First-principles data

When P_Si in 4H-silicon carbide [P6_3mc] (4H polytype, charge state +1, C_3v symmetry) is calculated with HSE06 at r2SCAN's lattice, the interatomic distance d_P–C from the defect P, averaged over 4 adjacent C atoms is 1.819 Å.